At the vdW-DF-cx level, Sn₃CSi (space group R3m, no. 160) shows an E_f of 0.54 eV/atom. At the r²SCAN+SOC level, NiAs-type NiBi (space group P63/mmc) (+2% uniaxial strain along [0001], other dimensions held) shows a computed energy band gap of 0.00 eV. Experimentally, unstrained NiBi (B8_1, P63/mmc) has a band gap of 0 eV (a metal, no gap). At the DFT-LDA level, CSi3 (space group R-3m) shows a volume of 14.8 A^3/atom. At the MACE-MPA-0 (machine-learned potential) level, TaNb₂N₃ (space group P-6m2, no. 187) (-1% [11-20] uniaxial strain) shows an E(ε) − E(0) of 1.785 meV/atom and a uniaxial normal stress (compression negative) of -5.225 GPa. According to rev-vdW-DF2, WMoN₂Br₂ (space group P-6m2, no. 187) has an E_f of 0.03 eV/atom. At the PET-OMat-S (machine-learned potential) level, In₃GaP₄ (space group P-43m, no. 215) shows a compression modulus of 62 GPa. At the PET-OMat-S+D3(BJ) (machine-learned potential) level, GaAl₅As₆ (space group Pmm2, no. 25) shows a volume of 22.8 A^3/atom. At the DFT (PBE) level, Mg₃Ir (space group P6₃/mmc, no. 194) (+4.5% (0001) biaxial strain, out-of-plane dimension fixed) shows a DOS within ~0.2 eV of EF of 0.364 states/eV per atom.